{"compound": "Hg3SeTe2", "space_group": "P3m1, no. 156", "system": "neutral Hg antisite on the Se site (HgSe) (site 2 of 2), supercell of 36 atoms", "method": "HSE", "computed gap between filled and empty levels [eV]": 0.000, "largest spin moment on one atom [μB]": 0.000}
{"compound": "Ge2As2Te5", "space_group": "P-3m1", "system": "Ir substituting for Ge, 1 in 8", "method": "HSE", "remark": "doubtful: a missing or small moment may come from starting with too little spin, or none", "computed gap between filled and empty levels [eV]": 0.000, "net spin moment of the cell [μB]": 0.000, "largest spin moment on one atom [μB]": 0.000}
{"compound": "SnGe5", "space_group": "P63mc, no. 186", "system": "P replacing Ge (PGe) (site 4 of 5), 1 out of 40", "method": "LDA", "computed gap between filled and empty levels [eV]": 0.000}
{"compound": "ZrPtSi", "space_group": "P31m, no. 157", "system": "Sn replacing Si (SnSi) (next to 3 Pt and 6 Zr), 1 out of 9", "method": "GGA-PBEsol", "computed gap between filled and empty levels [eV]": 0.000}
{"compound": "Pb4Sn4Se3Te5", "space_group": "Cm, no. 8", "method": "GGA-PBEsol", "computed gap between filled and empty levels [eV]": 0.000}
{"compound": "chalcopyrite copper gallium sulfide", "system": "Ti replacing Ga (TiGa), 10% Ti doping", "method": "GGA-PBEsol", "computed gap between filled and empty levels [eV]": 0.192}
{"compound": "Sr2P2O7", "space_group": "C2/m", "system": "Sn substituting for P, 16.7% Sn", "method": "DD-r2SCANH", "computed gap between filled and empty levels [eV]": 5.480, "net spin moment of the cell [μB]": 1, "largest spin moment on one atom [μB]": 0.766}
{"compound": "Fe2Ge3", "space_group": "P-4c2, no. 116", "method": "GGA-PBEsol", "computed gap between filled and empty levels [eV]": 0.099}
{"compound": "ZrSn4S2Se8", "space_group": "P3m1", "system": "neutral Sn vacancy (site 3 of 4), 45-atom cell", "method": "rVV10", "computed gap between filled and empty levels [eV]": 0.000}
{"compound": "NbW2ReSe8", "space_group": "Imm2, no. 44", "system": "neutral interstitial F atom (F(i)), supercell of 24 atoms", "method": "rev-vdW-DF2", "computed gap between filled and empty levels [eV]": 0.000}
{"compound": "Sn3Si5C2Ge6", "space_group": "P1, no. 1", "method": "r²SCAN", "computed gap between filled and empty levels [eV]": 0.000}
{"compound": "Ag2SiTe3", "space_group": "P21/c, no. 14", "system": "neutral Si self-interstitial (Si(i)), supercell of 24 atoms", "method": "GGA-PBEsol", "computed gap between filled and empty levels [eV]": 0.089}
{"compound": "Mo4STe7", "space_group": "P1", "system": "neutral Mo vacancy (site 2 of 4), 24-atom cell", "method": "N12", "computed gap between filled and empty levels [eV]": 0.000}
{"compound": "Mg5ZnO6", "space_group": "Pmmm, no. 47", "system": "N replacing O (NO) (site 3 of 4), 1 out of 24", "method": "DD-RSH-CAM", "computed gap between filled and empty levels [eV]": 3.723, "net spin moment of the cell [μB]": 1, "largest spin moment on one atom [μB]": 0.480}
{"compound": "Pb8O15Br", "space_group": "Imm2", "method": "SOGGA11", "computed gap between filled and empty levels [eV]": 0.000}
{"compound": "Nb2AsP", "space_group": "C2", "system": "neutral As vacancy (site 2 of 2), 36-atom cell", "method": "HSE", "computed gap between filled and empty levels [eV]": 0.000}
{"compound": "Sn2Ge4SeTe5", "space_group": "Pm, no. 6", "system": "neutral Te antisite on the Ge site (TeGe) (next to 1 Se and 5 Te), supercell of 48 atoms", "method": "SCAN", "computed gap between filled and empty levels [eV]": 0.000}
{"compound": "zinc oxide (ZnO)", "space_group": "F-43m, no. 216", "system": "Pt replacing Zn (PtZn), 1 out of 16", "method": "mTASK", "remark": "doubtful: the cell's symmetry or starting geometry may have kept it from a lower structure", "computed gap between filled and empty levels [eV]": 0.000}
{"compound": "In6SnP4As2Sb", "space_group": "C2, no. 5", "system": "small pair separation", "method": "GGA-PBEsol", "computed gap between filled and empty levels [eV]": 0.000}
{"compound": "In5P2AsSb2", "space_group": "F222, no. 22", "method": "MS-PBEl", "computed gap between filled and empty levels [eV]": 0.000}
{"compound": "Sn2TiO4", "space_group": "P42/mbc, no. 135", "system": "Zr replacing Sn (ZrSn), 1 out of 8", "method": "DD-RSH-CAM", "computed gap between filled and empty levels [eV]": 1.736, "net spin moment of the cell [μB]": 2, "largest spin moment on one atom [μB]": 0.456}
{"compound": "AgInTe2", "space_group": "I-42d", "system": "Fe substituting for Ag, 1 in 8", "method": "r2SCAN0", "computed gap between filled and empty levels [eV]": 1.282, "net spin moment of the cell [μB]": 3, "largest spin moment on one atom [μB]": 2.963}
{"compound": "monoclinic aluminum niobate", "space_group": "C2/m, no. 12", "system": "Ni replacing Al (NiAl), 1 out of 6", "method": "r2SCANh", "computed gap between filled and empty levels [eV]": 2.127, "net spin moment of the cell [μB]": 1, "largest spin moment on one atom [μB]": 0.949}
{"compound": "thortveitite-type indium disilicate", "system": "vanadium replacing In, 1 out of 6", "method": "GGA-PBEsol", "computed gap between filled and empty levels [eV]": 0.106}
{"compound": "nickel orthosilicate (Ni2SiO4)", "space_group": "Fd-3m, no. 227", "system": "Fe replacing Ni (FeNi), 1 out of 8", "method": "r²SCAN", "computed gap between filled and empty levels [eV]": 0.452}
{"compound": "MgMoF6", "space_group": "C2/m", "system": "S substituting for F (site 1 of 2), 1 in 24", "method": "HSE06+D3(BJ)", "computed gap between filled and empty levels [eV]": 2.304, "net spin moment of the cell [μB]": 7, "largest spin moment on one atom [μB]": 1.296}
{"compound": "Si8C7Ge", "space_group": "F-43m, no. 216", "system": "N replacing C (NC) (site 2 of 2), 1 out of 28", "method": "GGA-PBEsol", "computed gap between filled and empty levels [eV]": 0.000}
{"compound": "Ba3V2O8", "space_group": "R-3m", "system": "Ir substituting for V, 1 in 8", "method": "PBE0", "computed gap between filled and empty levels [eV]": 3.742}
{"compound": "ThCoSb", "space_group": "F-43m, no. 216", "system": "neutral missing Th atom (VTh), supercell of 48 atoms", "method": "HSE", "computed gap between filled and empty levels [eV]": 0.476, "net spin moment of the cell [μB]": 4, "largest spin moment on one atom [μB]": 1.461}
{"compound": "tantalum phosphide (TaP)", "space_group": "I41md, no. 109", "system": "Mo replacing Ta (MoTa), 1 out of 18", "method": "HSE", "computed gap between filled and empty levels [eV]": 0.000}
{"compound": "AgAuS", "space_group": "P21/m, no. 11", "system": "P replacing S (PS), 1 out of 12", "method": "r2SCAN+D3(BJ)", "computed gap between filled and empty levels [eV]": 0.000}
{"compound": "Ga2Ti2O7", "space_group": "P21/c, no. 14", "system": "Cd replacing Ga (CdGa), 1 out of 8", "method": "RS-DDH", "computed gap between filled and empty levels [eV]": 3.086, "net spin moment of the cell [μB]": 1, "largest spin moment on one atom [μB]": 0.757}